DFT results

| compound | space group | system | theory | vacuum work function [eV] | experiment |
|---|---|---|---|---|---|
| Dy | P6<sub>3</sub>/mmc | (10-13) surface plane | r2SCAN+rVV10 | 3.2 | Dy (A3 (hcp), P63/mmc): work function = 3.09 eV (thermionic) |
| La<sub>2</sub>InN | Cmcm | (001) surface plane | DFT-PBEsol | 2.7 | - |